Simulation summary

| Formula | Symmetry | Case | Theory | Substitution energy [eV] |
|---|---|---|---|---|
| TiPd₉Al₂ | P4/mmm | point defect Ag_{Pd} (site 3 of 4), 1 in 36 | DFT-HSE06 | 0.4 |
| Au₃In₄Bi₃ | P3m1 | point defect Cu_{Au} (next to 3 Au and 4 In), 1 in 9 | MACE-MPA-0 (machine-learned potential) | 0.4 |